{"formula": "rhombohedral VCsCl6", "sg": "#166", "xc": "SevenNet-0 (machine-learned potential)", "average volume per atom [Å³/atom]": 31.9}
{"formula": "HfVSe2Te2", "sg": "P3m1", "case": "at 1.5 GPa", "xc": "r2SCAN+rVV10", "average volume per atom [Å³/atom]": 24.8}